compound  system  functional  remark  loss of infrared intensity per cell, expressed as that of a single line of equal height [km/mol]
(101) surface of α-cristobalite SiO2 with 4.9 Q³ silanols/nm²  loss peak (mostly the bend of OH bonded to Si) in the infrared difference spectrum (after less before, reacting groups only, field normal to the surface, 20 cm-1 line width) of the step Si-O-H* + HfCl4 → Si-O-HfCl3* + HCl (earlier: SiCl4 binds at O-H and loses Cl as HCl, then H2O replaces the grafted group's Cl with OH, releasing HCl (three times)), cell area 1.6 nm²  r²SCAN+rVV10  not checked against measurements; the product may have lower forms  22